Compound; Space group; System; Method; Remark; Result
wurtzite AlN; P63mc; Zr on Al's site next to a vacancy of N, charge 0, spin 1, about Cs symmetry, nucleus: Al with 4 N at 1.88 to 1.90 Å, 3.31 Å from the atom with the most spin, mean of 2 alike; DD-PBE0 on HSE06 geometries; the sign means little, as η is near 1; ²⁷Al nuclear quadrupole coupling constant (NQCC) -1.70 MHz
alpha-Al2O3; -; point defect Mo_Al, charge +1, spin 1, about C1 symmetry, nucleus: Al with 6 O at 1.85 to 1.97 Å, 3.27 Å from the atom with the most spin; HSE06; -; "²⁷Al nuclear quadrupole coupling constant (NQCC) 1.56 MHz; ηQ 0.51; ∫(ρ↑ − ρ↓) dV over the atom's Voronoi cell 0.004 electrons; s-orbital spin population in the atom's PAW sphere 0.001 electrons; p-orbital spin population in the atom's PAW sphere 0.002 electrons; integrated d spin density inside the atomic PAW sphere 0.001 electrons"